compound & space group & system & functional & remark & result \\
\hline
PdPtCa$_{2}$ & Fm$\bar{3}$m, cubic & - & r²SCAN & - & unit-cell edge length a 6.954 angstrom; theoretical density 7.539 g/cc; average nearest-neighbor distance 3.011 angstrom; min. internuclear distance 3.011 angstrom \\
Ti$_{3}$PN & Cmcm, orthorhombic & - & r²SCAN & - & unit-cell edge length a 3.196 angstrom; lattice parameter b 10.11 angstrom; lattice parameter c 7.788 angstrom; theoretical density 4.978 g/cc; average nearest-neighbor distance 2.161 angstrom; min. internuclear distance 2.037 angstrom \\
Co$_{3}$Fe$_{5}$ & I4/mmm, tetragonal & - & r²SCAN & - & unit-cell edge length a 4.005 angstrom; lattice parameter c 11.36 angstrom; theoretical density 8.310 g/cc; average nearest-neighbor distance 2.452 angstrom; min. internuclear distance 2.450 angstrom \\
Hg$_{3}$CdMgTe$_{5}$ & Cm, monoclinic & - & r²SCAN & - & unit-cell edge length a 8.030 angstrom; lattice parameter b 4.637 angstrom; lattice parameter c 19.04 angstrom \\
Ag2In2SSe3 & C2 & Ge substituting for In, 1 in 8 & r²SCAN & - & unit-cell edge length a 13.11 angstrom; lattice parameter b 6.118 angstrom; lattice parameter c 6.033 angstrom; mean dopant–neighbour distance over the 4 closest atoms 2.494 angstrom; volume change per atom -0.561 % \\
Mo$_{2}$Ti$_{4}$Ge$_{5}$ & C2/c, monoclinic & lead replacing germanium (Pb$_{\mathrm{Ge}}$) (next to 2 Ge, 4 Mo and 5 Ti), 1/20 substitution & r²SCAN & - & unit-cell edge length a 9.496 angstrom; lattice parameter b 16.92 angstrom; lattice parameter c 5.205 angstrom; mean dopant–neighbour distance over the 11 closest atoms 2.900 angstrom; volume change per atom 1.584 % \\
Ga$_{4}$InTe$_{7}$ & Pmn2$_{1}$, orthorhombic & silicon replacing gallium (Si$_{\mathrm{Ga}}$) (site 2 of 2), 1/8 substitution & r²SCAN & - & unit-cell edge length a 16.99 angstrom; lattice parameter b 7.076 angstrom; lattice parameter c 6.841 angstrom; mean dopant–neighbour distance over the 4 closest atoms 2.538 angstrom; volume change per atom -1.562 % \\
orthorhombic AgCNS & Pnnm & Zn substituting for Ag, 1 in 8 & r²SCAN & - & unit-cell edge length a 6.988 angstrom; lattice parameter b 11.22 angstrom; lattice parameter c 4.092 angstrom; average distance from the impurity site to its closest neighbour 2.016 angstrom; volume change per atom -1.111 % \\
Be4SeTe3 & P-4m2 & - & r²SCAN & - & unit-cell edge length a 3.920 angstrom; lattice parameter c 11.05 angstrom \\
CrI3 & - & sheet & r²SCAN & - & unit-cell edge length a 6.975 angstrom; vertical distance between the top and bottom atoms 3.133 angstrom \\
Y$_{5}$Ge$_{3}$ & Fmmm, orthorhombic & zinc replacing germanium (Zn$_{\mathrm{Ge}}$) (9-fold site), 1/12 substitution & r²SCAN & - & unit-cell edge length a 10.93 angstrom; lattice parameter b 11.09 angstrom; lattice parameter c 13.29 angstrom; mean dopant–neighbour distance over the 9 closest atoms 2.998 angstrom; volume change per atom -0.044 % \\
RhTa & P2$_{1}$/m, monoclinic & niobium replacing tantalum (Nb$_{\mathrm{Ta}}$), 1/16 substitution & r²SCAN & - & unit-cell edge length a 2.830 angstrom; lattice parameter b 4.586 angstrom; lattice parameter c 4.902 angstrom; mean dopant–neighbour distance over the 12 closest atoms 2.849 angstrom; volume change per atom -0.015 % \\
infinite-layer CuSrO$_{2}$ & - & tin replacing copper (Sn$_{\mathrm{Cu}}$), 1/8 substitution & r²SCAN & - & unit-cell edge length a 3.976 angstrom; lattice parameter c 3.415 angstrom; mean dopant–neighbour distance over the 4 closest atoms 2.034 angstrom; volume change per atom 2.652 % \\
Mo2GaC MAX phase & P63/mmc & Pt substituting for Mo, 1 in 16 & r²SCAN & - & unit-cell edge length a 3.038 angstrom; lattice parameter c 13.30 angstrom; mean dopant–neighbour distance over the 3 closest atoms 2.447 angstrom; volume change per atom 0.138 % \\
Pd$_{6}$La$_{2}$P & R$\bar{3}$m, rhombohedral & - & r²SCAN & - & unit-cell edge length a 5.819 angstrom; lattice parameter c 17.07 angstrom; theoretical density 9.424 g/cc; average nearest-neighbor distance 2.544 angstrom; min. internuclear distance 2.423 angstrom \\
Ga$_{6}$Hf$_{10}$C & P$\bar{3}$1m, trigonal & - & r²SCAN & - & unit-cell edge length a 7.968 angstrom; lattice parameter c 5.684 angstrom; theoretical density 11.77 g/cc; average nearest-neighbor distance 2.589 angstrom; min. internuclear distance 2.309 angstrom \\
Sn$_{6}$CuAu$_{3}$Ni$_{2}$ & P$\bar{3}$1m, trigonal & - & r²SCAN & - & unit-cell edge length a 7.191 angstrom; lattice parameter c 5.315 angstrom; theoretical density 10.35 g/cc; average nearest-neighbor distance 2.642 angstrom; min. internuclear distance 2.635 angstrom \\
RhPbBaGe$_{2}$ & Fmm2, orthorhombic & - & r²SCAN & - & unit-cell edge length a 6.657 angstrom; lattice parameter b 6.662 angstrom; lattice parameter c 10.73 angstrom; theoretical density 8.273 g/cc; average nearest-neighbor distance 2.746 angstrom; mean Pb–neighbor distance (5 nearest neighbors) 2.905 angstrom \\
TiNiSi & P-62m & Ge substituting for Si (next to 3 Ni and 6 Ti), 1 in 9 & r²SCAN & - & unit-cell edge length a 6.076 angstrom; lattice parameter c 3.667 angstrom; mean dopant–neighbour distance over the 9 closest atoms 2.526 angstrom; volume change per atom 0.620 % \\
Bi$_{2}$Pd$_{4}$Ca & P4$_{2}$/mnm, tetragonal & hafnium replacing calcium (Hf$_{\mathrm{Ca}}$), 1/4 substitution & r²SCAN & - & unit-cell edge length a 7.827 angstrom; lattice parameter c 4.664 angstrom; mean dopant–neighbour distance over the 18 closest atoms 3.534 angstrom; volume change per atom -1.677 % \\
ferric titanate & C2/c, monoclinic & tantalum replacing titanium (Ta$_{\mathrm{Ti}}$), 1/4 substitution & r²SCAN & - & unit-cell edge length a 10.15 angstrom; lattice parameter b 5.035 angstrom; lattice parameter c 7.074 angstrom; mean dopant–neighbour distance over the 6 closest atoms 1.988 angstrom; volume change per atom 1.647 % \\
InBi$_{3}$Te$_{6}$ & Cm, monoclinic & - & rVV10 & - & unit-cell edge length a 7.713 angstrom; lattice parameter b 4.490 angstrom; lattice parameter c 20.53 angstrom \\
Al$_{4}$As$_{3}$Sb & I$\bar{4}$2m, tetragonal & phosphorus replacing arsenic (P$_{\mathrm{As}}$) (site 1 of 2), 1/15 substitution & r²SCAN & - & unit-cell edge length a 5.794 angstrom; lattice parameter c 11.57 angstrom; mean dopant–neighbour distance over the 4 closest atoms 2.413 angstrom; volume change per atom -0.558 % \\
P$_{2}$Se & P2$_{1}$/m, monoclinic & iodine replacing selenium (I$_{\mathrm{Se}}$), 1/8 substitution & r2SCAN+D3(BJ) & - & unit-cell edge length a 5.269 angstrom; lattice parameter b 3.414 angstrom; lattice parameter c 7.587 angstrom; mean dopant–neighbour distance over the 2 closest atoms 2.812 angstrom; volume change per atom 2.968 % \\
MnLaGe & P4/nmm, tetragonal & tin replacing germanium (Sn$_{\mathrm{Ge}}$), 1/8 substitution & r²SCAN & - & unit-cell edge length a 4.397 angstrom; lattice parameter c 7.297 angstrom; mean dopant–neighbour distance over the 4 closest atoms 2.796 angstrom; volume change per atom 1.951 % \\
H$_{4}$FeO$_{2}$Br$_{2}$ & C2/m, monoclinic & chromium replacing iron (Cr$_{\mathrm{Fe}}$), 1/5 substitution & r²SCAN & doubtful: the run may have ended in a false, metastable or unconverged electronic or spin state & unit-cell edge length a 7.829 angstrom; lattice parameter b 8.742 angstrom; lattice parameter c 3.794 angstrom; mean dopant–neighbour distance over the 2 closest atoms 2.024 angstrom; volume change per atom -0.230 % \\
Al$_{6}$InScN$_{8}$ & C2/m, monoclinic & - & r²SCAN & - & unit-cell edge length a 19.53 angstrom; lattice parameter b 2.957 angstrom; lattice parameter c 5.097 angstrom; β (conventional cell) 94.96 degrees \\
AuPt$_{3}$Sr$_{2}$Ge$_{4}$ & P$\bar{4}$m2, tetragonal & - & r²SCAN & - & unit-cell edge length a 4.473 angstrom; lattice parameter c 10.03 angstrom \\
Sn$_{2}$Ag$_{2}$Ba$_{3}$ & - & (001) thin film, thickness ≈ 8 Å, indices referred to the ordered cell & GGA-PBEsol & - & unit-cell edge length a 4.926 angstrom; lattice parameter b 12.35 angstrom; average nearest-neighbor distance 2.995 angstrom; vertical distance between the top and bottom atoms 5.771 angstrom \\
ZnCu$_{2}$Pd$_{9}$ & P4/mmm, tetragonal & cadmium replacing zinc (Cd$_{\mathrm{Zn}}$), 1/4 substitution & r²SCAN & - & unit-cell edge length a 3.860 angstrom; lattice parameter c 11.57 angstrom; mean dopant–neighbour distance over the 12 closest atoms 2.788 angstrom; volume change per atom 0.805 % \\
SnIn$_{2}$Br$_{2}$I$_{2}$ & C2/m, monoclinic & - & HSE & - & unit-cell edge length a 16.28 angstrom; lattice parameter b 4.426 angstrom; lattice parameter c 8.302 angstrom; theoretical density 4.614 g/cc; average nearest-neighbor distance 3.145 angstrom; β (conventional cell) 113.6 degrees \\
WK$_{3}$O$_{3}$F$_{3}$ & R3, rhombohedral & - & r²SCAN & - & unit-cell edge length a 6.230 angstrom; lattice parameter c 15.25 angstrom \\